A-type yttria (P3̄m1) was studied in HSE06, where its calculated electronic band gap equals 5.75 eV. In the lab, Y2O3 (Ia-3) shows a band gap of 5.6 eV (approximate). LiInP (P3̄m1) was studied in PBEsol, where its C13 equals 27.04 GPa, its C33 equals 100.9 GPa, its C44 equals 30.63 GPa, its Poisson's ratio (Voigt–Reuss–Hill average) equals 0.233, its longitudinal wave velocity of the polycrystalline aggregate equals 4.809 km s⁻¹ and its polycrystalline shear wave velocity equals 2.839 km s⁻¹.